Calculated properties

r²SCAN predicts that a TiNbO<sub>4</sub>(100) slab in I4<sub>1</sub>md has a surface energy of 0.7 J/m2.
r²SCAN+rVV10 predicts that a Nb<sub>5</sub>AlSb<sub>2</sub>(101) slab in I4/mcm has a surface energy of 2.0 J/m2.